Computed values

tetragonal CdZn₂STe₂ [I4̄m2], ε_[001] = -3%, uniaxial
functional: GGA-PBEsol
mean atomic volume: 26.4 Å^3/atom

monoclinic V₃Zn₆Al₂Ga [C2/m], pressure: 8 GPa
functional: DFT-LDA
electronic DOS in a window of about ±0.4 eV centered on the Fermi energy: 0.360 states/eV per atom